DFT results

Compound & Space group & Method & Modulus of rigidity (G) [GPa] & E [GPa] & Poisson's ratio (μ) & D_calc [g cm⁻³] & Inverse volume compressibility [GPa] & Universal anisotropy index A^U & experiment \\
\hline
tetragonal Zr21S8 & I4/m & r²SCAN & 57.0 & 149 & 0.30 & 6.28 & 126 & 0.11 & - \\
cubic MnCr2Te4 & Fd-3m & r2SCAN+rVV10 & 21.6 & 57.7 & 0.33 & 5.90 & 58.0 & 0.23 & - \\
cubic Ti3Ta3N & Fd-3m & r²SCAN & 51.8 & 141 & 0.36 & 10.6 & 171 & 0.04 & - \\
orthorhombic AgGe2Te3 & Immm & r2SCAN+rVV10 & 27.1 & 70.9 & 0.31 & 6.99 & 60.6 & 0.78 & - \\
Pd2Au3 & Cmcm & r²SCAN & 39.5 & 110 & 0.39 & 16.2 & 163 & 0.88 & - \\
hexagonal aluminum monoselenide & P6_3/mmc & r2SCAN+rVV10 & 18.5 & 46.2 & 0.25 & 3.51 & 25.9 & 3.7 & - \\
orthorhombic Ba2ReO5 & Pnma & r²SCAN & 43.4 & 111 & 0.28 & 7.38 & 86.1 & 0.13 & - \\
hexagonal tricalcium silicate & P6_3mc & r²SCAN & 55.9 & 142 & 0.27 & 3.10 & 102 & 0.18 & Ca3SiO5 (phase not stated): Young's modulus 135 GPa, density 3.16 g/cm³ \\
Mg4Ir7Sb6 & Im-3m & r²SCAN & 74.1 & 191 & 0.29 & 11.7 & 153 & 0.05 & - \\
hexagonal LaY3 & P6_3/mmc & r²SCAN & 23.4 & 57.6 & 0.23 & 4.77 & 35.8 & 0.10 & - \\
Zr5PdZn4 & P4/mmm & r²SCAN & 40.8 & 110 & 0.35 & 7.43 & 119 & 1.4 & - \\
tetragonal Zr5VAu2 & P-4m2 & r²SCAN & 61.7 & 159 & 0.29 & 9.35 & 126 & 0.26 & - \\
orthorhombic Sc6Ni5Zn & Cmmm & r²SCAN & 47.0 & 123 & 0.31 & 5.43 & 110 & 0.02 & - \\
monoclinic RbAu(SeO4)2 & C2/m & r²SCAN & 15.2 & 38.1 & 0.25 & 4.97 & 20.2 & 2.6 & - \\
tetragonal LaCoIrP2 & I-4m2 & r²SCAN & 42.9 & 115 & 0.34 & 8.78 & 120 & 1.3 & - \\
orthorhombic AgPtPS2 & Cmc2_1 & r²SCAN & 34.2 & 93.0 & 0.36 & 7.19 & 109 & 1.8 & - \\